Simulation summary

inverse trirutile Cr2WO6 (P42/mnm), (100) surface, 9.1 Å film by BEEF-vdW (remark: not the ground state) → electron affinity 5.78 eV
orthorhombic CaGa2Al (Pnma, no. 62), neutral Ga on the Al site, 32-atom supercell, elemental reference states by r2SCAN → formation energy -0.04 eV
Mn2FeCo (R3m) by MACE-MPA-0 (machine-learned potential) → shear modulus (Hill average) 77.17 GPa, Young's modulus (Hill average) 198.3 GPa, elastic constant C11 291.1 GPa, elastic constant C12 99.04 GPa, elastic constant C13 63.57 GPa, elastic constant C33 347.1 GPa
hexagonal Sc6IrSb2(10-10) slab (P-62m, no. 189), 6.6 Å slab by r2SCAN → density of states within about 0.2 eV of the Fermi level 1.014 states/eV per atom
monoclinic NaTi5Se8 (C2/m, no. 12), neutral Se interstitial, cell size N_atoms = 28 by GFN1-xTB (tight binding) → density of states within about 0.4 eV of the Fermi level 2.306 states/eV per atom
trigonal ScHf3N2 (P-3m1, no. 164), neutral H interstitial defect, cell size N_atoms = 36 by HSE06 → density of states within about 0.4 eV of the Fermi level 0.491 states/eV per atom
monoclinic Al5As3Sb2(010) slab (Cm, no. 8), 8.3 Å slab by MS0 → calculated smallest direct gap 1.520 eV
monoclinic PoSbI (C2/m, no. 12) by HSE06+D3(BJ) → calculated widest gap near the Fermi level 0.725 eV, calculated gap between filled and empty levels 0.725 eV